DFT results

Crystal & Symmetry & Theory & Remark & Energy relative to the P63mc structure [meV/atom] \\
\hline
SnS2 & Fd-3m & optB88-vdW & - & 3.63 \\
hexagonal MoN & P6$_{3}$/mmc & r²SCAN & doubtful: it includes the strain energy of another functional's geometry & 6.49 \\